{"compound": "A15 Mo3Si", "system": "-1.5% [001] uniaxial strain", "method": "GGA-PBEsol", "elastic strain energy [meV/atom]": 4.725, "axial stress under uniaxial loading (tensile positive) [GPa]": -6.953}
{"compound": "orthorhombic ordered Si0.5Ge0.375Sn0.125", "space_group": "Pmm2", "system": "ε_biax = +4.5% in the (010) plane, all other strains zero", "method": "SevenNet-l3i5 (machine-learned potential)", "elastic strain energy [meV/atom]": 37.22, "mean in-plane stress σ_∥ (positive = tensile) [GPa]": 5.087}